First-principles data

Calculations on La3ScO [Pm-3m] with DFT-r2SCAN yield a room-temperature resistivity of 30 μΩ-cm.